an O vacancy near the HfO2-on-Si(001) interface after H addition to the defect (2.7 Å into the amorphous HfO2 from interface 1, the upper (001) face of Si against HfO2) was studied in HISS (remark: one site in one model; the passivant doesn't stay bonded at the defect; a nearby site is lower; a lower state of another sort isn't counted; includes a wider rearrangement of the stack; its depth differs with its charge; the same calculation in HSE06 missed its lab check), where its transition level above valence band of Si (+3/+1) equals 0.63 eV.

Within HSE06 on r²SCAN+rVV10 geometries, P42/nmc tetragonal Hf0.25Zr0.75O2, Y on 6.25% of cation sites, compensating O vacancies on 1.56% of O sites (stress-free, one quasi-random Zr23Hf7Y2O63 cell) (remark: the same calculation in r2SCAN+rVV10 missed its lab check) is found to have an energy relative to the polar Pca21 phase of 13.7 meV per formula unit.

Within HSE06 ΔSCF on r²SCAN+rVV10 geometries, a Si atom (bonded to F and 3 C) of intact adsorbed SiMe3F on amorphous HfO2 with 6.7 OH per nm² (coverage 0.84 per nm²) (remark: its lab check passed, but had no case like this; one small patch, and a learned potential made the glass) is found to have a core-level Si 2p3/2 binding energy (from the vacuum level of the adsorbate-free surface, calibrated to one measured line) of 106.66 eV.

a near-interface Ge dangling-bond defect backed by one Ge and two Si at SiO2 on relaxed Si0.25Ge0.75(001) (0.9 Å into the Si0.25Ge0.75 from interface 1, total charge 0, reaction: Ge• + HF → Ge-F + H) was studied in RPBE (remark: one path at one site in one model; the released atom ends up bonded, not free; an end point may not be fully relaxed; not checked against measurements), where its energy of the initial state relative to the neutral dangling bond alone and HF in the gas equals 0.16 eV and its energy of the transition state relative to the neutral dangling bond alone and HF in the gas equals 1.29 eV.

S on N's site next to a vacancy of Ga in wurtzite GaN [P63mc] (charge -2, Cs symmetry, atom: the defect's S, with 3 Ga as neighbours) was studied in r²SCAN, where its single-atom (Einstein) wavenumber (stiffest axis, with all other atoms held) equals 372 cm-1, its single-atom (Einstein) wavenumber (middle axis, with all other atoms held) equals 365 cm-1 and its single-atom (Einstein) wavenumber (softest axis, with all other atoms held) equals 294 cm-1.

A substitutional scandium impurity at the silicon site paired with oxygen in an interstitial position in 4H-SiC [#186] (4H polytype, charge 0, Cs symmetry, atom: the defect's O, with 1 C, 1 Si and 1 Sc as neighbours) was studied in r²SCAN, where its on-site force constant (stiffest axis, with all other atoms held) equals 54.1 eV/Å², its on-site force constant (middle axis, with all other atoms held) equals 21.0 eV/Å² and its on-site force constant (softest axis, with all other atoms held) equals 3.30 eV/Å².

Within LAK ΔSCF on r²SCAN geometries, an O atom (neighbours Ga at 1.90 Å (which has 4 O), Zn at 1.99 Å (4 O), Zn at 2.07 Å (4 O), Zn at 2.10 Å (4 O); 2.2 Å from the defect) at an O vacancy (charge +2; the missing O was bonded to 2 Ga and 1 Zn; nearest metals Ga at 2.0 Å, Zn at 2.5 Å, Zn at 3.1 Å, Ga at 3.2 Å and Zn at 3.4 Å) in amorphous In-Ga-Zn oxide (In:Ga:Zn = 1:3:6) (remark: not checked against measurements; a learned potential made the glass; includes a lasting rearrangement of the glass; without the cell's charged background, about 0.2 eV higher per unit of positive charge) is found to have a core-level O 1s binding-energy shift (relative to its element's mean in the defect-free film) of 0.95 eV.

the reaction Ru(PhEt)(chd)* → Ru(PhEt)* + chd* on Ru(0001) precovered with 3.8 NH per nm² (1.59 nm² cell, PhEt: ethylbenzene, chd: 1,3-cyclohexadiene) was studied in harmonic transition-state theory on RPBE//rev-vdW-DF2 (remark: the path may rise further; only an estimate, as no saddle converged; may be too fast, as any rise to the separated fragments isn't counted), where its log10 of the reaction probability per collision from the gas (300 °C, if the layer doesn't block it) equals -29.7.